Calculated properties

Task: estimate the binary-encounter-Bethe (BEB) theory on G0W0 levels//ωB97X-D3(BJ) result for gaseous BH2(iPr) (name: isopropylborane) (remark: not checked against measurements).
Answer: electron energy at the peak of the ionization cross section 71 eV

Task: estimate the binary-encounter-Bethe (BEB) theory on G0W0 levels//ωB97X-D3(BJ) result for gaseous AsH(OMe) (name: hydrido(methoxo)arsenic) (remark: not checked against measurements).
Answer: electron energy at the peak of the ionization cross section 70 eV

Task: estimate the binary-encounter-Bethe (BEB) theory on G0W0 levels//ωB97X-D3(BJ) result for gaseous AsMe2(NiPr2) (name: (diisopropylamino)dimethylarsine) (remark: not checked against measurements).
Answer: electron energy at the peak of the ionization cross section 70 eV

Q: What does binary-encounter-Bethe (BEB) theory on G0W0 levels//ωB97X-D3(BJ) give for gaseous GeF(OH) (name: fluoro(hydroxo)germanium) (remark: not checked against measurements)?
A: The electron energy at the peak of the ionization cross section is 88 eV.

Q: What does binary-encounter-Bethe (BEB) theory on G0W0 levels//ωB97X-D3(BJ) give for gaseous SiMe(OMe) (name: methoxo(methyl)silicon) (remark: not checked against measurements)?
A: The electron energy at the peak of the ionization cross section is 70 eV.

Q: What does binary-encounter-Bethe (BEB) theory on G0W0 levels//ωB97X-D3(BJ) give for gaseous SH (name: sulfanyl radical) (remark: not checked against measurements)?
A: The electron energy at the peak of the ionization cross section is 61 eV.

Task: estimate the binary-encounter-Bethe (BEB) theory on G0W0 levels//ωB97X-D3(BJ) result for gaseous GaMe2(OPh) (name: dimethyl(phenoxo)gallium) (remark: not checked against measurements).
Answer: electron energy at the peak of the ionization cross section 74 eV

Task: estimate the binary-encounter-Bethe (BEB) theory on G0W0 levels//ωB97X-D3(BJ) result for gaseous GaMe3(PMe3) (name: trimethyl(trimethylphosphine)gallium) (remark: not checked against measurements).
Answer: electron energy at the peak of the ionization cross section 70 eV

Task: estimate the binary-encounter-Bethe (BEB) theory on G0W0 levels//ωB97X-D3(BJ) result for gaseous SiH3(OtBu) (name: (tert-butoxy)silane) (remark: not checked against measurements).
Answer: electron energy at the peak of the ionization cross section 74 eV

Task: estimate the binary-encounter-Bethe (BEB) theory on G0W0 levels//ωB97X-D3(BJ) result for gaseous GaH3(OH2) (name: aquatrihydridogallium) (remark: not checked against measurements).
Answer: electron energy at the peak of the ionization cross section 77 eV

Q: What does binary-encounter-Bethe (BEB) theory on G0W0 levels//ωB97X-D3(BJ) give for gaseous GaBr3(OMe2) (name: tribromo(dimethyl ether)gallium) (remark: not checked against measurements)?
A: The electron energy at the peak of the ionization cross section is 68 eV.

Task: estimate the binary-encounter-Bethe (BEB) theory on G0W0 levels//ωB97X-D3(BJ) result for gaseous Al(SiH3)2 (name: bis(silyl)aluminium) (remark: not checked against measurements).
Answer: electron energy at the peak of the ionization cross section 52 eV

Task: estimate the binary-encounter-Bethe (BEB) theory on G0W0 levels//ωB97X-D3(BJ) result for gaseous SiCl(OEt) (name: chloro(ethoxo)silicon) (remark: not checked against measurements).
Answer: electron energy at the peak of the ionization cross section 72 eV

Task: estimate the binary-encounter-Bethe (BEB) theory on G0W0 levels//ωB97X-D3(BJ) result for gaseous SnO(OH) (name: hydroxooxotin) (remark: not checked against measurements).
Answer: electron energy at the peak of the ionization cross section 78 eV

Q: What does binary-encounter-Bethe (BEB) theory on Hartree-Fock orbitals with an ωB97M-V threshold give for gaseous PH2(hmds) (name: (bis(trimethylsilyl)amino)phosphine) (remark: not checked against measurements)?
A: The electron energy at the peak of the ionization cross section is 70 eV.

Q: What does binary-encounter-Bethe (BEB) theory on G0W0 levels//ωB97X-D3(BJ) give for gaseous Zn(NHtBu)2 (name: bis(tert-butylamido)zinc) (remark: not checked against measurements)?
A: The electron energy at the peak of the ionization cross section is 78 eV.

Q: What does binary-encounter-Bethe (BEB) theory on G0W0 levels//ωB97X-D3(BJ) give for gaseous AlHBr (name: bromohydridoaluminium) (remark: not checked against measurements)?
A: The electron energy at the peak of the ionization cross section is 54 eV.

Task: estimate the binary-encounter-Bethe (BEB) theory on G0W0 levels//ωB97X-D3(BJ) result for gaseous c-C4H8 (name: cyclobutane) (remark: not checked against measurements).
Answer: electron energy at the peak of the ionization cross section 73 eV

Task: estimate the binary-encounter-Bethe (BEB) theory on G0W0 levels//ωB97X-D3(BJ) result for gaseous InHFCl (name: chlorofluorohydridoindium) (remark: not checked against measurements).
Answer: electron energy at the peak of the ionization cross section 86 eV

Task: estimate the binary-encounter-Bethe (BEB) theory on G0W0 levels//ωB97X-D3(BJ) result for gaseous GeO (name: germanium monoxide) (remark: not checked against measurements).
Answer: electron energy at the peak of the ionization cross section 72 eV

Q: What does binary-encounter-Bethe (BEB) theory on G0W0 levels//ωB97X-D3(BJ) give for gaseous Sn(MeCp)2 (name: bis(methylcyclopentadienyl)tin) (remark: not checked against measurements)?
A: The electron energy at the peak of the ionization cross section is 66 eV.

Task: estimate the binary-encounter-Bethe (BEB) theory on G0W0 levels//ωB97X-D3(BJ) result for gaseous PhSH (name: benzenethiol) (remark: not checked against measurements).
Answer: electron energy at the peak of the ionization cross section 69 eV

Task: estimate the binary-encounter-Bethe (BEB) theory on G0W0 levels//ωB97X-D3(BJ) result for gaseous Al(tBu)2 (name: bis(tert-butyl)aluminium) (remark: not checked against measurements).
Answer: electron energy at the peak of the ionization cross section 68 eV

Q: What does binary-encounter-Bethe (BEB) theory on G0W0 levels//ωB97X-D3(BJ) give for gaseous ZnMe(vinyl) (name: methyl(vinyl)zinc) (remark: not checked against measurements)?
A: The electron energy at the peak of the ionization cross section is 78 eV.

Task: estimate the binary-encounter-Bethe (BEB) theory on G0W0 levels//ωB97X-D3(BJ) result for gaseous Sn(iPr)(NMe2)2 (name: bis(dimethylamido)(isopropyl)tin) (remark: not checked against measurements).
Answer: electron energy at the peak of the ionization cross section 69 eV

Q: What does binary-encounter-Bethe (BEB) theory on G0W0 levels//ωB97X-D3(BJ) give for gaseous MgCp(vinyl) (name: (cyclopentadienyl)(vinyl)magnesium) (remark: not checked against measurements)?
A: The electron energy at the peak of the ionization cross section is 68 eV.